Calculated properties

At the harmonic transition-state theory on rev-vdW-DF2 level, the reaction CO* → C* + O* on Rh(111) precovered with 4.0 CHC per nm² (slab cell with a surface area of 1.01 nm²) (remark: this method missed its lab check on clean surfaces' barriers; the barrier may be too high, as the path starts above the reactants' lowest state; the surface itself rearranges; the layer rearranges into a higher form than its reference, and a lower one may exist) shows a log₁₀ of the reaction probability per gas-surface collision at 300 °C, without blocking by the layer of -15.8.
According to harmonic transition-state theory on r2SCAN+rVV10//rev-vdW-DF2, the reaction Mo(C6H6)2* → Mo(cyclo[CCHCHCHCHCH])(C6H6)* + H* on Mo(110) precovered with 1.7 C6H6 per nm² (slab cell with a surface area of 1.75 nm²) (remark: the same calculation in rev-vdW-DF2 missed its lab check on clean surfaces' barriers; any barrier to entering the layer is left out; may be too fast, as any rise to the separated fragments isn't counted) has a log₁₀ of the reaction probability per gas-surface collision at 300 °C, without blocking by the layer of 0.0.
At the harmonic transition-state theory on r2SCAN+rVV10//rev-vdW-DF2 level, the reaction Ru(acac)2(CO)2* → Ru(acac)(CO)2* + acac* on Ru(0001) precovered with 1.9 acac per nm² (1.59 nm² cell, acac: acetylacetonate) (remark: the same calculation in rev-vdW-DF2 missed its lab check on clean surfaces' barriers; a lower path may have been missed; any barrier to entering the layer is left out; DFT didn't follow the whole path; may be too fast, as any rise to the separated fragments isn't counted) shows a log₁₀ of the reaction probability per gas-surface collision at 300 °C, without blocking by the layer of 0.0.
According to harmonic transition-state theory on RPBE//rev-vdW-DF2, the reaction Ni(PF3)4* → Ni(PF3)3* + PF3* on Al/Ni-terminated NiAl(110) precovered with 4.9 Al(CH3) per nm² (slab cell with a surface area of 1.64 nm²) (remark: any barrier to entering the layer is left out; only an estimate, as no saddle converged) has a log₁₀ of the reaction probability per gas-surface collision at 300 °C, without blocking by the layer of -25.6.
According to harmonic transition-state theory on r2SCAN+rVV10//rev-vdW-DF2, the reaction Ir(EtCp)(cod)* → Ir(cyclo[CCH2CH2CHCHCH2CH2CH])(EtCp)* + H* on Ir(111) precovered with 3.7 NH per nm² (1.61 nm² cell, cod: 1,5-cyclooctadiene) (remark: the same calculation in rev-vdW-DF2 missed its lab check on clean surfaces' barriers; the search may have missed a lower arrangement of the layer; any barrier to entering the layer is left out; may be too fast, as any rise to the separated fragments isn't counted) has a log₁₀ of the reaction probability per gas-surface collision at 300 °C, without blocking by the layer of 0.0.
According to harmonic transition-state theory on RPBE//rev-vdW-DF2, the splitting of adsorbed CO2 into adsorbed CO and one O adatom on the Si-terminated (112) face of tetragonal MoSi2 precovered with oxygen at an areal density of 7.3 atoms/nm² (slab cell with a surface area of 1.24 nm²) (remark: the layer has a lower arrangement that the search missed; the surface itself rearranges; counts from the reactant's rearranged layer; the top may be too high, as its layer is in a higher form than the reactant's; may include a further rebuilding of the surface; any barrier to entering the layer is left out; only an estimate, as no saddle converged) has a log₁₀ of the reaction probability per gas-surface collision at 300 °C, without blocking by the layer of -6.0.
At the harmonic transition-state theory on rev-vdW-DF2 level, the reaction HCl* → Cl* + H* on Al-terminated θ-CuAl2(001) precovered with 9.6 Cl per nm² (slab cell with a surface area of 1.46 nm²) (remark: this method missed its lab check on clean surfaces' barriers; the layer has a lower arrangement that the search missed; the surface itself rearranges; may include a further rebuilding of the surface; any barrier to entering the layer is left out) shows a log₁₀ of the reaction probability per gas-surface collision at 300 °C, without blocking by the layer of -4.5.
At the harmonic transition-state theory on rev-vdW-DF2 level, the reaction SiHCl3* → SiCl3* + H* on Si-terminated CoSi2(111) precovered with 9.0 Cl per nm² (1.12 nm² cell) (remark: this method missed its lab check on clean surfaces' barriers; the barrier may be too high, as the path starts above the reactants' lowest state; the surface itself rearranges; the layer rearranges into a higher form than its reference, and a lower one may exist; may include a further rebuilding of the surface; may be too fast, as any rise to the separated fragments isn't counted) shows a log₁₀ of the reaction probability per gas-surface collision at 300 °C, without blocking by the layer of -25.3.